{"formula": "orthorhombic Rh₄CuAg₄", "sg": "#44", "xc": "r²SCAN+rVV10", "remark": "doubtful: it includes the strain energy of another functional's geometry", "Rh₄Cu₅–Rh₄Ag₅ mixing energy (I4/mmm endmembers as reference) [meV atom⁻¹]": 22.90}